Computed values

crystal & symmetry & functional & remark & result \\
\hline
Mo3N4Ti & P-3m1, No. 164 & HSE06 & doubtful: the average over energy may be far from the value at the Fermi level itself, and can even change the other way & density of states within about 0.2 eV of the Fermi level 0.314 states/eV per atom \\
AsS2Sb3Se4 & Cm, No. 8 & HSE06+D3(BJ) & - & volume 23.7 Å³ per atom \\